Simulation summary

At the HSE06 with spin–orbit coupling level, hole carriers in rutile TiO2 [P42/mnm, #136] shows a thermoelectric power at 600 K and a carrier density of 1e+18 cm⁻³ of 677 μV K⁻¹, a thermoelectric power at 600 K and a carrier density of 1e+19 cm⁻³ of 479 μV K⁻¹, a thermoelectric power at 600 K and a carrier density of 1e+20 cm⁻³ of 282 μV K⁻¹ and a thermoelectric power at 600 K and a carrier density of 1e+21 cm⁻³ of 106 μV K⁻¹. According to HSE06 with spin–orbit coupling, hole carriers in tetragonal AgCd2GaSe4 [I-42m, #121] has a thermoelectric power at 600 K and a carrier density of 1e+18 cm⁻³ of 607 μV K⁻¹, a thermoelectric power at 600 K and a carrier density of 1e+19 cm⁻³ of 411 μV K⁻¹, a thermoelectric power at 600 K and a carrier density of 1e+20 cm⁻³ of 231 μV K⁻¹ and a thermoelectric power at 600 K and a carrier density of 1e+21 cm⁻³ of 100 μV K⁻¹. At the HSE06 with spin–orbit coupling level, electrons in RbSn2Br5 [I4/mcm] shows a thermoelectric power at 600 K and a carrier density of 1e+18 cm⁻³ of -553 μV K⁻¹, a thermoelectric power at 600 K and a carrier density of 1e+19 cm⁻³ of -355 μV K⁻¹, a thermoelectric power at 600 K and a carrier density of 1e+20 cm⁻³ of -164 μV K⁻¹ and a thermoelectric power at 600 K and a carrier density of 1e+21 cm⁻³ of -78 μV K⁻¹. According to HSE, hole carriers in rhombohedral NaSmS2 [R-3m, #166] has a thermoelectric power at 600 K and a carrier density of 1e+18 cm⁻³ of 738 μV K⁻¹, a thermoelectric power at 600 K and a carrier density of 1e+19 cm⁻³ of 540 μV K⁻¹, a thermoelectric power at 600 K and a carrier density of 1e+20 cm⁻³ of 342 μV K⁻¹ and a thermoelectric power at 600 K and a carrier density of 1e+21 cm⁻³ of 155 μV K⁻¹. According to r2SCAN with spin–orbit coupling, electron transport in rhombohedral Ag2PtF6 [R-3, #148] (remark: The electrons are so heavy that they may hop rather than move in bands, which the calculation assumes) has a thermoelectric power at 600 K and a carrier density of 1e+18 cm⁻³ of -821 μV K⁻¹, a thermoelectric power at 600 K and a carrier density of 1e+19 cm⁻³ of -623 μV K⁻¹, a thermoelectric power at 600 K and a carrier density of 1e+20 cm⁻³ of -424 μV K⁻¹ and a thermoelectric power at 600 K and a carrier density of 1e+21 cm⁻³ of -225 μV K⁻¹. At the HSE06 with spin–orbit coupling level, hole carriers in orthorhombic ordered MgSe0.75S0.25 [Pmn21, #31] shows a thermoelectric power at 600 K and a carrier density of 1e+18 cm⁻³ of 677 μV K⁻¹, a thermoelectric power at 600 K and a carrier density of 1e+19 cm⁻³ of 479 μV K⁻¹, a thermoelectric power at 600 K and a carrier density of 1e+20 cm⁻³ of 286 μV K⁻¹ and a thermoelectric power at 600 K and a carrier density of 1e+21 cm⁻³ of 118 μV K⁻¹. According to HSE06 with spin–orbit coupling, hole carriers in cubic ordered CdTe0.25Se0.75 [P-43m, #215] has a thermoelectric power at 600 K and a carrier density of 1e+18 cm⁻³ of 589 μV K⁻¹, a thermoelectric power at 600 K and a carrier density of 1e+19 cm⁻³ of 392 μV K⁻¹, a thermoelectric power at 600 K and a carrier density of 1e+20 cm⁻³ of 205 μV K⁻¹ and a thermoelectric power at 600 K and a carrier density of 1e+21 cm⁻³ of 77 μV K⁻¹. At the r2SCAN with spin–orbit coupling level, electron transport in orthorhombic CaPtGe2 [Immm, #71] (remark: The undoped crystal's own electrons and holes change the coefficient by 10 μV/K or more up to 10²⁰ per cm³ at 300 K, up to 10²¹ at 600 K and up to 10²¹ at 900 K, and the second set's often at heavier doping and lower temperature too. Those values hang on the overlap, and on giving electrons and holes the same relaxation time. HSE06 gives these bands no gap) shows a thermoelectric power at 600 K and a carrier density of 1e+18 cm⁻³ of -11 μV K⁻¹, a thermoelectric power at 600 K and a carrier density of 1e+19 cm⁻³ of -11 μV K⁻¹, a thermoelectric power at 600 K and a carrier density of 1e+20 cm⁻³ of -11 μV K⁻¹ and a thermoelectric power at 600 K and a carrier density of 1e+21 cm⁻³ of -7 μV K⁻¹. According to r2SCAN with spin–orbit coupling, hole carriers in 2H-MoSe2 (remark: The undoped crystal's own electrons and holes change the coefficient by 10 μV/K or more up to 10¹⁸ per cm³ at 900 K, and the second set's often at heavier doping and lower temperature too. Those values hang on the gap, and on giving electrons and holes the same relaxation time. r2SCAN usually makes a gap too narrow. HSE06 gives these bands a gap of 1.46 eV) has a thermoelectric power at 600 K and a carrier density of 1e+18 cm⁻³ of 583 μV K⁻¹, a thermoelectric power at 600 K and a carrier density of 1e+19 cm⁻³ of 386 μV K⁻¹, a thermoelectric power at 600 K and a carrier density of 1e+20 cm⁻³ of 200 μV K⁻¹ and a thermoelectric power at 600 K and a carrier density of 1e+21 cm⁻³ of 86 μV K⁻¹. At the r2SCAN with spin–orbit coupling level, electron transport in monoclinic Ba(N3)2 [P21/m, #11] shows a thermoelectric power at 600 K and a carrier density of 1e+18 cm⁻³ of -635 μV K⁻¹, a thermoelectric power at 600 K and a carrier density of 1e+19 cm⁻³ of -437 μV K⁻¹, a thermoelectric power at 600 K and a carrier density of 1e+20 cm⁻³ of -241 μV K⁻¹ and a thermoelectric power at 600 K and a carrier density of 1e+21 cm⁻³ of -80 μV K⁻¹. At the r2SCAN with spin–orbit coupling level, holes in SiNF [Pmn21] shows a thermoelectric power at 600 K and a carrier density of 1e+18 cm⁻³ of 701 μV K⁻¹, a thermoelectric power at 600 K and a carrier density of 1e+19 cm⁻³ of 503 μV K⁻¹, a thermoelectric power at 600 K and a carrier density of 1e+20 cm⁻³ of 308 μV K⁻¹ and a thermoelectric power at 600 K and a carrier density of 1e+21 cm⁻³ of 136 μV K⁻¹. At the r2SCAN with spin–orbit coupling level, hole carriers in tetragonal CuAl3As2Se2 [P-4m2, #115] (remark: The undoped crystal's own electrons and holes change the coefficient by 10 μV/K or more up to 10¹⁸ per cm³ at 900 K, and the second set's often at heavier doping and lower temperature too. Those values hang on the gap, and on giving electrons and holes the same relaxation time. r2SCAN usually makes a gap too narrow. HSE06 gives these bands a gap of 1.97 eV) shows a thermoelectric power at 600 K and a carrier density of 1e+18 cm⁻³ of 714 μV K⁻¹, a thermoelectric power at 600 K and a carrier density of 1e+19 cm⁻³ of 516 μV K⁻¹, a thermoelectric power at 600 K and a carrier density of 1e+20 cm⁻³ of 321 μV K⁻¹ and a thermoelectric power at 600 K and a carrier density of 1e+21 cm⁻³ of 144 μV K⁻¹. At the r2SCAN with spin–orbit coupling level, hole carriers in orthorhombic Sr3SnSe4 [Pmm2, #25] (remark: The undoped crystal's own electrons and holes change the coefficient by 10 μV/K or more up to 10¹⁸ per cm³ at 900 K, and the second set's often at heavier doping and lower temperature too. Those values hang on the gap, and on giving electrons and holes the same relaxation time. r2SCAN usually makes a gap too narrow. HSE06 gives these bands a gap of 0.98 eV) shows a thermoelectric power at 600 K and a carrier density of 1e+18 cm⁻³ of 489 μV K⁻¹, a thermoelectric power at 600 K and a carrier density of 1e+19 cm⁻³ of 294 μV K⁻¹ and a thermoelectric power at 600 K and a carrier density of 1e+20 cm⁻³ of 124 μV K⁻¹. At the HSE06 with spin–orbit coupling level, hole carriers in rhombohedral WTeO6 [R-3, #148] shows a thermoelectric power at 600 K and a carrier density of 1e+18 cm⁻³ of 805 μV K⁻¹, a thermoelectric power at 600 K and a carrier density of 1e+19 cm⁻³ of 607 μV K⁻¹, a thermoelectric power at 600 K and a carrier density of 1e+20 cm⁻³ of 409 μV K⁻¹ and a thermoelectric power at 600 K and a carrier density of 1e+21 cm⁻³ of 213 μV K⁻¹. At the r2SCAN with spin–orbit coupling level, hole carriers in monoclinic Rb2GeSe3 [C2/m, #12] shows a thermoelectric power at 600 K and a carrier density of 1e+18 cm⁻³ of 738 μV K⁻¹, a thermoelectric power at 600 K and a carrier density of 1e+19 cm⁻³ of 540 μV K⁻¹, a thermoelectric power at 600 K and a carrier density of 1e+20 cm⁻³ of 343 μV K⁻¹ and a thermoelectric power at 600 K and a carrier density of 1e+21 cm⁻³ of 155 μV K⁻¹. At the r2SCAN with spin–orbit coupling level, electron transport in monoclinic Sr2ZnBiP [P21/m, #11] (remark: The undoped crystal's own electrons and holes change the coefficient by 10 μV/K or more up to 10¹⁹ per cm³ at 600 K and up to 10¹⁹ at 900 K, and the second set's often at heavier doping and lower temperature too. Those values, of which some even have their sign reversed, hang on the gap, and on giving electrons and holes the same relaxation time. r2SCAN usually makes a gap too narrow. HSE06 gives these bands a gap of 0.68 eV) shows a thermoelectric power at 600 K and a carrier density of 1e+18 cm⁻³ of -119 μV K⁻¹, a thermoelectric power at 600 K and a carrier density of 1e+19 cm⁻³ of -446 μV K⁻¹, a thermoelectric power at 600 K and a carrier density of 1e+20 cm⁻³ of -266 μV K⁻¹ and a thermoelectric power at 600 K and a carrier density of 1e+21 cm⁻³ of -101 μV K⁻¹. According to r2SCAN with spin–orbit coupling, hole carriers in orthorhombic YAlSi [Cmcm, #63] (remark: The undoped crystal's own electrons and holes change the coefficient by 10 μV/K or more up to 10²¹ per cm³ at 300 K, up to 10²¹ at 600 K and up to 10²¹ at 900 K, and the second set's often at heavier doping and lower temperature too. Those values hang on the overlap, and on giving electrons and holes the same relaxation time. r2SCAN can close a real gap) has a thermoelectric power at 600 K and a carrier density of 1e+18 cm⁻³ of 7 μV K⁻¹, a thermoelectric power at 600 K and a carrier density of 1e+19 cm⁻³ of 7 μV K⁻¹, a thermoelectric power at 600 K and a carrier density of 1e+20 cm⁻³ of 7 μV K⁻¹ and a thermoelectric power at 600 K and a carrier density of 1e+21 cm⁻³ of 6 μV K⁻¹. At the HSE06 with spin–orbit coupling level, holes in ZnGeAsP [Cc] shows a thermoelectric power at 600 K and a carrier density of 1e+18 cm⁻³ of 561 μV K⁻¹, a thermoelectric power at 600 K and a carrier density of 1e+19 cm⁻³ of 368 μV K⁻¹, a thermoelectric power at 600 K and a carrier density of 1e+20 cm⁻³ of 198 μV K⁻¹ and a thermoelectric power at 600 K and a carrier density of 1e+21 cm⁻³ of 78 μV K⁻¹. At the HSE06 with spin–orbit coupling level, electron transport in tetragonal AgCuZnSnSe4 [I-4, #82] shows a thermoelectric power at 600 K and a carrier density of 1e+18 cm⁻³ of -301 μV K⁻¹, a thermoelectric power at 600 K and a carrier density of 1e+19 cm⁻³ of -134 μV K⁻¹ and a thermoelectric power at 600 K and a carrier density of 1e+20 cm⁻³ of -80 μV K⁻¹. At the r2SCAN with spin–orbit coupling level, electrons in La2ZnTi2O8 [P-4m2] shows a thermoelectric power at 600 K and a carrier density of 1e+18 cm⁻³ of -631 μV K⁻¹, a thermoelectric power at 600 K and a carrier density of 1e+19 cm⁻³ of -433 μV K⁻¹, a thermoelectric power at 600 K and a carrier density of 1e+20 cm⁻³ of -235 μV K⁻¹ and a thermoelectric power at 600 K and a carrier density of 1e+21 cm⁻³ of -58 μV K⁻¹. At the r2SCAN with spin–orbit coupling level, electron transport in rhombohedral ZrNI [R-3m, #166] (remark: The undoped crystal's own electrons and holes change the coefficient by 10 μV/K or more up to 10¹⁸ per cm³ at 600 K and up to 10¹⁹ at 900 K, and the second set's often at heavier doping and lower temperature too. Those values hang on the gap, and on giving electrons and holes the same relaxation time. r2SCAN usually makes a gap too narrow. HSE06 gives these bands a gap of 1.07 eV) shows a thermoelectric power at 600 K and a carrier density of 1e+18 cm⁻³ of -530 μV K⁻¹, a thermoelectric power at 600 K and a carrier density of 1e+19 cm⁻³ of -441 μV K⁻¹, a thermoelectric power at 600 K and a carrier density of 1e+20 cm⁻³ of -244 μV K⁻¹ and a thermoelectric power at 600 K and a carrier density of 1e+21 cm⁻³ of -63 μV K⁻¹. According to HSE06 with spin–orbit coupling, electron transport in tetragonal MoO3 [P4/nmm, #129] has a thermoelectric power at 600 K and a carrier density of 1e+18 cm⁻³ of -554 μV K⁻¹, a thermoelectric power at 600 K and a carrier density of 1e+19 cm⁻³ of -358 μV K⁻¹, a thermoelectric power at 600 K and a carrier density of 1e+20 cm⁻³ of -162 μV K⁻¹ and a thermoelectric power at 600 K and a carrier density of 1e+21 cm⁻³ of -26 μV K⁻¹. At the HSE06 with spin–orbit coupling level, holes in Sn4TeS3 [Pm] shows a thermoelectric power at 600 K and a carrier density of 1e+18 cm⁻³ of 512 μV K⁻¹, a thermoelectric power at 600 K and a carrier density of 1e+19 cm⁻³ of 323 μV K⁻¹ and a thermoelectric power at 600 K and a carrier density of 1e+20 cm⁻³ of 127 μV K⁻¹. At the HSE06 with spin–orbit coupling level, hole carriers in triclinic BaSc2(SeO3)4 [P-1, #2] shows a thermoelectric power at 600 K and a carrier density of 1e+18 cm⁻³ of 706 μV K⁻¹, a thermoelectric power at 600 K and a carrier density of 1e+19 cm⁻³ of 508 μV K⁻¹, a thermoelectric power at 600 K and a carrier density of 1e+20 cm⁻³ of 312 μV K⁻¹ and a thermoelectric power at 600 K and a carrier density of 1e+21 cm⁻³ of 129 μV K⁻¹. At the r2SCAN with spin–orbit coupling level, hole carriers in orthorhombic ZnTa2O6 shows a thermoelectric power at 600 K and a carrier density of 1e+18 cm⁻³ of 755 μV K⁻¹, a thermoelectric power at 600 K and a carrier density of 1e+19 cm⁻³ of 557 μV K⁻¹, a thermoelectric power at 600 K and a carrier density of 1e+20 cm⁻³ of 360 μV K⁻¹ and a thermoelectric power at 600 K and a carrier density of 1e+21 cm⁻³ of 173 μV K⁻¹. At the r2SCAN with spin–orbit coupling level, hole carriers in rhombohedral KTbS2 [R-3m, #166] shows a thermoelectric power at 600 K and a carrier density of 1e+18 cm⁻³ of 634 μV K⁻¹, a thermoelectric power at 600 K and a carrier density of 1e+19 cm⁻³ of 437 μV K⁻¹, a thermoelectric power at 600 K and a carrier density of 1e+20 cm⁻³ of 252 μV K⁻¹ and a thermoelectric power at 600 K and a carrier density of 1e+21 cm⁻³ of 107 μV K⁻¹. At the HSE06 with spin–orbit coupling level, electrons in orthorhombic SrPbO3 [Pnma] shows a thermoelectric power at 600 K and a carrier density of 1e+18 cm⁻³ of -480 μV K⁻¹, a thermoelectric power at 600 K and a carrier density of 1e+19 cm⁻³ of -285 μV K⁻¹ and a thermoelectric power at 600 K and a carrier density of 1e+20 cm⁻³ of -115 μV K⁻¹. According to r2SCAN with spin–orbit coupling, electron transport in monoclinic La2N2S [C2/c, #15] (remark: The undoped crystal's own electrons and holes change the coefficient by 10 μV/K or more up to 10¹⁹ per cm³ at 900 K, and the second set's often at heavier doping and lower temperature too. Those values hang on the gap, and on giving electrons and holes the same relaxation time. r2SCAN usually makes a gap too narrow. HSE06 gives these bands a gap of 1.26 eV) has a thermoelectric power at 600 K and a carrier density of 1e+18 cm⁻³ of -677 μV K⁻¹, a thermoelectric power at 600 K and a carrier density of 1e+19 cm⁻³ of -488 μV K⁻¹, a thermoelectric power at 600 K and a carrier density of 1e+20 cm⁻³ of -302 μV K⁻¹ and a thermoelectric power at 600 K and a carrier density of 1e+21 cm⁻³ of -139 μV K⁻¹. At the HSE06 with spin–orbit coupling level, electron transport in orthorhombic BaB2Se6 [Cmce, #64] shows a thermoelectric power at 600 K and a carrier density of 1e+18 cm⁻³ of -696 μV K⁻¹, a thermoelectric power at 600 K and a carrier density of 1e+19 cm⁻³ of -498 μV K⁻¹, a thermoelectric power at 600 K and a carrier density of 1e+20 cm⁻³ of -301 μV K⁻¹ and a thermoelectric power at 600 K and a carrier density of 1e+21 cm⁻³ of -119 μV K⁻¹. At the r2SCAN with spin–orbit coupling level, hole carriers in orthorhombic InOBr [Pmmn, #59] shows a thermoelectric power at 600 K and a carrier density of 1e+18 cm⁻³ of 756 μV K⁻¹, a thermoelectric power at 600 K and a carrier density of 1e+19 cm⁻³ of 558 μV K⁻¹, a thermoelectric power at 600 K and a carrier density of 1e+20 cm⁻³ of 363 μV K⁻¹ and a thermoelectric power at 600 K and a carrier density of 1e+21 cm⁻³ of 185 μV K⁻¹. At the r2SCAN with spin–orbit coupling level, electron transport in monoclinic ordered Mg0.5Hg0.5S [Cm, #8] shows a thermoelectric power at 600 K and a carrier density of 1e+18 cm⁻³ of -384 μV K⁻¹, a thermoelectric power at 600 K and a carrier density of 1e+19 cm⁻³ of -197 μV K⁻¹ and a thermoelectric power at 600 K and a carrier density of 1e+20 cm⁻³ of -66 μV K⁻¹. According to HSE06 with spin–orbit coupling, electron transport in cubic Sr(NO3)2 [Pa-3, #205] (remark: The electrons are so heavy that they may hop rather than move in bands, which the calculation assumes) has a thermoelectric power at 600 K and a carrier density of 1e+18 cm⁻³ of -849 μV K⁻¹, a thermoelectric power at 600 K and a carrier density of 1e+19 cm⁻³ of -650 μV K⁻¹, a thermoelectric power at 600 K and a carrier density of 1e+20 cm⁻³ of -452 μV K⁻¹ and a thermoelectric power at 600 K and a carrier density of 1e+21 cm⁻³ of -251 μV K⁻¹.